Calculated properties

Q: What does DFT-PBEsol give for Sn on the C site in 4H-silicon carbide (4H polytype, +2 charge state at the carbon h site) (remark: rough, as its electronic state depends on the k-points; the force constants are rough; sensitive to a small gap between the defect's levels)?
A: The on-site force constant of Sn along the softest direction is 11.6 eV/Å², the Sn self-force constant in the principal direction of intermediate stiffness is 21.5 eV/Å² and the on-site IFC of Sn (stiffest axis) is 24.0 eV/Å².

Task: estimate the DFT-HSE06 result for Sn on the Al site in α-aluminum oxide (defect charge of -1).
Answer: on-site force constant of Sn along the softest direction 11.2 eV/Å², Sn self-force constant in the principal direction of intermediate stiffness 20.5 eV/Å² and on-site IFC of Sn (stiffest axis) 20.5 eV/Å²

Q: What does DFT-PBEsol give for Sn on the P site in cubic aluminium phosphide (defect charge of -1)?
A: The on-site IFC of Sn (isotropic) is 11.6 eV/Å².